First-principles data

GW (G0W0@PBE) run on ordered Sn₀.₂₅Si₀.₇₅ (No. 115) finished: calculated minimum vertical band gap = 0.918 eV
PBE run on half-Heusler HfPtSn finished: hole effective mass mh* harmonically averaged over directions = 0.395 m_e
PBE run on Nb2GeSn (P-6m2) finished: electronic density of states near the Fermi level (within about 0.2 eV) = 0.862 states/eV per atom
PET-MAD-S 1.6 (machine-learned potential) run on Cd6Se5Te (Cm), -0.8% biaxial strain in the (100) plane finished: average volume per atom = 29.7 Å³ per atom
PBE+U run on BaYNiF7 (C2/c) finished: length of lattice vector a = 10.02 angstrom, lattice parameter b = 9.856 angstrom, lattice parameter c = 7.564 angstrom, angle between the a and c axes of the conventional cell = 128.6 °
LDA run on Cs2Pb2Cl3Br3 (Cm), +0.8% biaxial strain in the (100) plane finished: hole effective mass mh* harmonically averaged over directions = 0.214 m_e, E_strained − E_unstrained = 0.369 meV atom⁻¹, half-trace of the in-plane stress tensor (compression negative) = 0.237 GPa
PBE+U run on RbCr₃F₁₀ (No. 51) finished: length of lattice vector a = 7.675 angstrom, lattice parameter b = 7.498 angstrom, lattice parameter c = 6.503 angstrom
PBEsol run on LiNbO3-type ZnSnO3 (R3c), -1% uniaxial strain along [11-20] finished: hole effective mass mh* harmonically averaged over directions = 2.067 m_e, E_strained − E_unstrained = 0.828 meV atom⁻¹, uniaxial stress (tension positive) = -2.200 GPa